Simulation summary

When Cl trapped at a vacancy of N in Ti2CN in I41/amd (Cl next to 6 Ti and 8 C and 4 N, including the vacancy's formation, Cl taken from HCl with release of H2, removed N referred to the pure element) is calculated with r²SCAN+rVV10 on rescaled r²SCAN geometries (remark: not checked against measurements), the dissolution energy neglecting zero-point vibrations is 4.40 eV and the dissolution energy with r2SCAN zero-point correction is 4.42 eV.

When a Ta$_{\mathrm{B}}$ center in c-boron monophosphide (charge q = 0, 2S = 2) is calculated with PBEsol (partly with r²SCAN force constants) + T-matrix (remark: not checked against measurements; leaves out scattering by the defect's spin or reorientation; from a small supercell, whose images affect the defect strongly), the ν$_{res}$, lowest resonant scattering frequency of phonons, sharp or broad, from phase shifts is 2.2 THz.